DFT results

| Formula | Symmetry | Functional | Magnetic moment [μB per atom] |
|---|---|---|---|
| ThZr₂Ir₃Sb₃ | Imm2, no. 44 | r2SCAN+D4 | 0.0 |
| KLa5H5S4 | R3m | r2SCAN | 0.0 |
| cubic double perovskite Ba₂ZnWO₆ | - | r2SCAN | 0.0 |
| TlCuO | I4̄m2, no. 119 | r2SCAN+rVV10 | 0.0 |